Mn3Ni2Be20Al5 (C2), wavelength: 633, thickness: 10 / r2SCAN, from the optical spectrum / ω_p,intra: 1.41 eV
La2CoSn4 (Amm2), wavelength: 633, thickness: 10 / r2SCAN, from the optical spectrum / ω_p,intra: 2.08 eV